DFT results

With r2SCAN+rVV10, we obtain for a tetragonal Fe2B(101)/orthorhombic ZnGeN2(100) stack (remark: this method failed a lab check: work of separation) a work per unit area to separate the interface into two free surfaces of 2.68 J/m².
Calculations on an orthorhombic AuSn4(110)/fcc Cu(100) stack, fit 4 with r2SCAN+rVV10 yield a work per unit area to separate the interface into two free surfaces of 2.26 J/m², a smallest cross-interface atomic separation of 2.54 Å and a work function difference (AuSn4 minus Cu) of -0.261 eV.
With r2SCAN+rVV10, we obtain for an orthorhombic Co2Si(001)/fcc Au(110) stack, fit 2 a work per unit area to separate the interface into two free surfaces of 2.87 J/m², a smallest cross-interface atomic separation of 2.38 Å and a work function difference (Co2Si minus Au) of -0.344 eV.
Calculations on a cubic AlP(110)/cubic BaSnO3(100) stack with r2SCAN+rVV10 yield a work per unit area to separate the interface into two free surfaces of 1.57 J/m², a smallest cross-interface atomic separation of 1.76 Å and an interfacial dipole of 1.41 eV.
With r2SCAN+rVV10, we obtain for P63/mcm Ti5Si3(10-10) on P2/c ScNbO4(110) (remark: this method failed a lab check: work of separation) a work per unit area to separate the interface into two free surfaces of 3.05 J/m².
Calculations on a cubic SrSe(100)/cubic InSb(110) stack with r2SCAN+rVV10 yield a work per unit area to separate the interface into two free surfaces of 0.419 J/m², a smallest cross-interface atomic separation of 2.84 Å and an interfacial dipole of -1.05 eV.
Calculations on a tetragonal HfO2(100)/fergusonite NdNbO4(010) stack with r2SCAN+rVV10 yield a work per unit area to separate the interface into two free surfaces of 1.74 J/m², a smallest cross-interface atomic separation of 2.19 Å and an interfacial dipole of 0.115 eV.
Calculations on a hexagonal SrPd5(10-10)/orthorhombic Al2TiO5(011) stack with r2SCAN+rVV10 (remark: this method failed a lab check: work of separation) yield a work per unit area to separate the interface into two free surfaces of 0.896 J/m².
Calculations on a TiO2(101) [I41/amd]/cubic GaN(110) stack with r2SCAN+rVV10 yield a work per unit area to separate the interface into two free surfaces of 0.827 J/m², a smallest cross-interface atomic separation of 1.92 Å and an interfacial dipole of 0.105 eV.
With r2SCAN+rVV10, we obtain for Immm LiC(011) on Pm-3m Mg3NF3(100) a work per unit area to separate the interface into two free surfaces of 0.838 J/m², a smallest cross-interface atomic separation of 1.89 Å and an interfacial dipole of 0.282 eV.
With r2SCAN+rVV10, we obtain for a monoclinic ScNbO4(010)/monoclinic Ta2O5(111) stack a work per unit area to separate the interface into two free surfaces of 1.13 J/m², a smallest cross-interface atomic separation of 2.04 Å and an interfacial dipole of -0.0943 eV.
With r2SCAN+rVV10, we obtain for a monoclinic MoO2(100)/tetragonal TaO2(100) stack a work per unit area to separate the interface into two free surfaces of 2.96 J/m², a smallest cross-interface atomic separation of 1.94 Å and a work function difference (MoO2 minus TaO2) of -0.370 eV.